First-principles data

r2SCAN meta-GGA run on AgSe (Cmcm), (100) surface finished: E_vac − EF = 5.51 eV
r2SCAN meta-GGA run on Mn4ScN5(001) (I4/m) finished: E_vac − EF = 3.57 eV
DFT (PBEsol) run on U2Co3Be(11-22) (P63/mmc), no spin finished: E_vac − EF = 3.91 eV
r2SCAN meta-GGA run on TaNiB (Cmcm), (111) surface, no spin finished: E_vac − EF = 4.63 eV
r2SCAN meta-GGA run on Y2Zn(210) (Pnma) finished: E_vac − EF = 3.49 eV
r2SCAN meta-GGA run on Ag15Sn2P15N32(100) (I-4) finished: E_vac − EF = 5.41 eV
r2SCAN meta-GGA run on Cu3O4(111) (P-1) finished: E_vac − EF = 6.27 eV
DFT (PBEsol) run on hexagonal Laves phase HfAl2(10-10) finished: E_vac − EF = 3.97 eV
DFT (PBEsol) run on Pt2ZrAl(10-13) (P63/mmc) finished: E_vac − EF = 4.26 eV
r2SCAN meta-GGA run on ZrNiSi2(111) (P4/nmm) finished: E_vac − EF = 4.38 eV
r2SCAN meta-GGA run on LaNi2Si2(112) (I4/mmm), no spin finished: E_vac − EF = 3.83 eV
r2SCAN meta-GGA run on Zr2TiSi2 (P4/mbm), (221) surface finished: E_vac − EF = 3.90 eV
r2SCAN meta-GGA run on BaCuAl(201) (P213) finished: E_vac − EF = 2.87 eV
r2SCAN meta-GGA run on Ti4HgCdZn2B7(0001) (P-3m1) finished: E_vac − EF = 4.25 eV
r2SCAN meta-GGA run on Li8MgNi (P4/nmm), (001) surface finished: E_vac − EF = 2.84 eV
r2SCAN meta-GGA run on La4RuGaTe2(01-18) (R-3m) finished: E_vac − EF = 3.39 eV